Within LAK, LaAuIn (P-62m) (r²SCAN geometry) is found to have a mean Fermi velocity of 4.42 ×10⁵ m/s. Within PBEsol, TiRhSi (Pnma) (r2SCAN-relaxed structure, b < a < c) is found to have a mean Fermi velocity of 2.12 ×10⁵ m/s. LuZn12 (I4/mmm) (r²SCAN geometry) was studied in HSE06, where its mean Fermi velocity equals 12.3 ×10⁵ m/s. HfMoSi (Pnma) (r2SCAN-relaxed structure, b < a < c) was studied in r2SCAN with spin–orbit coupling, where its mean Fermi velocity equals 3.97 ×10⁵ m/s. Within PBEsol, CaF2-type nickel disilicide (r²SCAN geometry) is found to have a mean Fermi velocity of 8.03 ×10⁵ m/s. Within r2SCAN with spin–orbit coupling, Mo2As3 (C2/m) (r2SCAN-relaxed structure, b < c < a) is found to have a mean Fermi velocity of 3.03 ×10⁵ m/s. Within r2SCAN with spin–orbit coupling, Hf3P2 (Pnma) (r2SCAN-relaxed structure, b < c < a) is found to have a mean Fermi velocity of 3.22 ×10⁵ m/s. RhBe (Pm-3m) (r2SCAN structure) was studied in r2SCAN with spin–orbit coupling, where its mean Fermi velocity equals 8.47 ×10⁵ m/s. Within LAK, SrCu2As2 (I4/mmm) (r²SCAN geometry) is found to have a mean Fermi velocity of 5.83 ×10⁵ m/s. Within r2SCAN with spin–orbit coupling, Nb5Ni4P4 (I4/m) (r²SCAN geometry) is found to have a mean Fermi velocity of 2.74 ×10⁵ m/s. Rh6Sn4B (P6_3/mmc) (r²SCAN geometry) was studied in HSE06, where its mean Fermi velocity equals 5.62 ×10⁵ m/s. Within PBEsol, ZrTi2O (Cmmm) (r2SCAN cell and atomic positions, with b > a > c) is found to have a mean Fermi velocity of 3.58 ×10⁵ m/s. Within LAK, Nb2GaC MAX phase (P63/mmc) (r2SCAN structure) is found to have a mean Fermi velocity of 5.85 ×10⁵ m/s. LaNi2AsN (Cmcm) (structure optimized with r2SCAN, axes chosen so that b > c > a) was studied in HSE06, where its mean Fermi velocity equals 4.63 ×10⁵ m/s. Hf5Sn3 (P63/mcm) (r2SCAN structure) was studied in PBEsol, where its mean Fermi velocity equals 3.67 ×10⁵ m/s. LaNi9Si2 (I4_1/amd) (r²SCAN geometry) was studied in r2SCAN with spin–orbit coupling, where its mean Fermi velocity equals 2.88 ×10⁵ m/s. Within r2SCAN with spin–orbit coupling, Heusler ScCu2In (r²SCAN geometry) is found to have a mean Fermi velocity of 6.79 ×10⁵ m/s. Within PBEsol, Pd3Bi2Se2 (C2/m) (r2SCAN structure, axes c < b < a) is found to have a mean Fermi velocity of 6.09 ×10⁵ m/s. Sc3Ni2Si3 (Cmcm) (r²SCAN geometry, a < b < c setting) was studied in PBEsol, where its mean Fermi velocity equals 3.50 ×10⁵ m/s. half-Heusler MgNiBi (r²SCAN geometry) was studied in LAK, where its mean Fermi velocity equals 7.32 ×10⁵ m/s. Cu5Sn2S7 (C2) (r2SCAN structure, axes b < c < a) was studied in HSE06, where its mean Fermi velocity equals 3.72 ×10⁵ m/s. Pt5ZnP (P4/mmm) (r²SCAN geometry) was studied in r2SCAN, where its mean Fermi velocity equals 5.76 ×10⁵ m/s. Within r2SCAN, CaPd2P2 (I4/mmm) (r2SCAN structure) is found to have a mean Fermi velocity of 6.99 ×10⁵ m/s. 1T-RhTe2 (P-3m1) (r2SCAN structure) was studied in HSE06 (remark: without dispersion, so weakly bound layers or chains may lie too far apart), where its mean Fermi velocity equals 8.46 ×10⁵ m/s.